Calculated properties

Calculations on CaCN2 in R-3m with HSE06@PBE yield a theoretical minimum vertical band gap of 5.590 eV.
Calculations on HfWVC3 in P3m1 with PBEsol yield an electronic DOS in a window of about ±0.2 eV centered on the Fermi energy of 0.457 states/eV per atom, a G_VRH of 195.9 GPa, a Hill Young's modulus E_H of 486.4 GPa, a single-crystal elastic constant C11 of 555.1 GPa, a single-crystal elastic constant C12 of 147.8 GPa and a single-crystal elastic constant C13 of 226.2 GPa.
Calculations on half-Heusler NbCoSb in F-43m with PBEsol yield a density ρ of 8.853 g/cm³, a mean NN distance of 2.554 Å, a lattice parameter a of 5.899 Å and a ⟨d⟩ from the Co site to its 8 NNs of 2.554 Å. As measured, it has a density of 8.853 g/cm³ (half-Heusler, polycrystal, from lattice constant, hot pressed at 1000 C, X-ray density) and a = 5.901 Å (half-Heusler, polycrystal, hot pressed at 900 C, trace Nb3Sb, X-ray diffraction).
With PBEsol, we obtain for VNbCB in P3m1 a directionally averaged resistivity–mean free path product of 7.790 10⁻¹⁶ Ω m², a product of resistivity and electron mean free path in the ab plane of 7.842 10⁻¹⁶ Ω m², a ρ × λ parallel to the c axis of 7.687 10⁻¹⁶ Ω m², a Poisson's ratio (Hill) of 0.261, a longitudinal wave velocity of the polycrystalline aggregate of 8.542 km s⁻¹ and a polycrystalline shear wave velocity of 4.858 km s⁻¹.
With PBEsol, we obtain for CaTl in Pm-3m (at the lattice parameters of CaHg) (remark: doubtful) an average Fermi velocity of 9.532 10⁵ m/s.
Calculations on SnSi5 in I-4m2 (-3% equibiaxial strain in (001)) with LAK yield an atomic volume of 21.9 Å³ per atom.
Calculations on TiWRuAg in P4mm with MACE-MPA-0 (machine-learned potential) (remark: doubtful: it relaxed to a cell whose proportions differ from the given one's by over 8%) yield a lowest zone-centre optic mode frequency (negative when imaginary) of 107.2 cm⁻¹.
Calculations on hexagonal TiB2 (at 3 gigapascals) with PBE yield a ρ × λ parallel to the c axis of 28.60 10⁻¹⁶ Ω m².